We ran r²SCAN+rVV10 on hexagonal AuAg (space group P-6m2) and found that its density of states within about 0.2 eV of the Fermi level is 0.229 states/eV per atom and its mean Fermi velocity is 12.68 10⁵ m/s. We ran DFT (LDA) on orthorhombic W2PtPd3 (space group Pmm2) and found that its density of states within about 0.2 eV of the Fermi level is 0.572 states/eV per atom. When trigonal ZrPt2Se6 (space group P-3m1) (pressure: 8 GPa) is calculated with rVV10, the density of states within about 0.2 eV of the Fermi level is 0.180 states/eV per atom. When hexagonal IrRh3 (space group P-6m2) is calculated with AM05, the density of states within about 0.2 eV of the Fermi level is 1.468 states/eV per atom and the mean Fermi velocity is 4.120 10⁵ m/s. We ran r²SCAN+D3(BJ) on TaWS2Se2 (space group P3m1) and found that its density of states within about 0.2 eV of the Fermi level is 0.417 states/eV per atom. When tetragonal LuScZnIn (space group I4/mmm) is calculated with r²SCAN+SOC, the density of states within about 0.2 eV of the Fermi level is 0.621 states/eV per atom. When hexagonal HfLiZn (space group P-6m2) is calculated with MS0, the density of states within about 0.2 eV of the Fermi level is 0.578 states/eV per atom and the mean Fermi velocity is 3.635 10⁵ m/s. When monoclinic Pd5Al (space group C2/m) is calculated with DFT-PBEsol, the density of states within about 0.2 eV of the Fermi level is 0.821 states/eV per atom, the shear modulus (Hill average) is 54.57 GPa, the Young's modulus (Hill average) is 149.9 GPa, the Poisson's ratio (Hill average) is 0.373, the longitudinal speed of sound in a polycrystal is 5.003 km/s and the transverse speed of sound in a polycrystal is 2.250 km/s. We ran HISS on NiAs-type PtSn (+1.5% equibiaxial strain in (0001)) and found that its density of states within about 0.2 eV of the Fermi level is 0.291 states/eV per atom, its mean Fermi velocity is 13.17 10⁵ m/s, its energy relative to the unstrained cell is 8.352 meV/atom and its mean in-plane stress, positive in tension is 4.463 GPa. We ran DFT-HSE06 on tetragonal Au2AgPdIn2 (space group P-4m2) and found that its density of states within about 0.2 eV of the Fermi level is 0.319 states/eV per atom, its elastic constant C11 is 84.23 GPa, its elastic constant C12 is 90.56 GPa, its elastic constant C13 is 75.89 GPa, its elastic constant C33 is 120.1 GPa and its elastic constant C44 is 29.23 GPa. When FeRhCoSi (space group F-43m) (+2% uniaxial strain along [001], other dimensions held) is calculated with DFT (LDA), the density of states within about 0.2 eV of the Fermi level is 1.494 states/eV per atom, the mean Fermi velocity is 1.893 10⁵ m/s, the spin polarisation near the Fermi level is -68.43 % and the largest spin moment on one atom is 2.763 μB. We ran DFT (LDA) on orthorhombic Ta2Ni2Sn (space group Cmmm) and found that its density of states within about 0.2 eV of the Fermi level is 0.606 states/eV per atom. We ran BLYP on monoclinic IrAg2Cu3 (space group P2/m) and found that its density of states within about 0.2 eV of the Fermi level is 0.649 states/eV per atom. When hexagonal Sc3AlO (space group P6_3/mmc) is calculated with DFT (LDA), the density of states within about 0.2 eV of the Fermi level is 1.012 states/eV per atom. We ran LAK on tetragonal V5Pt3 (space group P-4m2) and found that its density of states within about 0.2 eV of the Fermi level is 1.366 states/eV per atom. We ran DFT-HSE06 on AgSn2Sb (space group R3m) and found that its density of states within about 0.2 eV of the Fermi level is 0.447 states/eV per atom and its mean Fermi velocity is 8.553 10⁵ m/s.